crystal & symmetry & theory & result \\
\hline
C₄H₆O₆Zn & #14 & r2SCAN+rVV10 shifted to the HSE06 gap & refractive index at 589 nm in a direction 30° from the a axis 1.64; nb(589 nm) 1.81; refractive index n for 589 nm light polarised at 24° to the c axis 1.82 \\
Li1 Pd2 Tl1 & #139 & r2SCAN meta-GGA & imaginary part of the interband dielectric function at 0.5 eV 13; imaginary part of the interband dielectric function at 0.75 eV 11; imaginary part of the interband dielectric function at 1 eV 25; imaginary part of the interband dielectric function at 1.25 eV 27; imaginary part of the interband dielectric function at 1.5 eV 16; imaginary part of the interband dielectric function at 2 eV 12 \\